Calculations on Na3Ag2Cl5 [C2/m] with PBE0@PBE yield a calculated widest gap near the Fermi level of 4.961 eV and a calculated gap between filled and empty levels of 4.961 eV.

Calculations on the (110) surface of hafnium titanium silicide HfTiSi₂ [P2₁/m] (9.0 Å film) with PET-MAD-S 1.6 (machine-learned potential) yield a surface energy of 2.27 J/m2.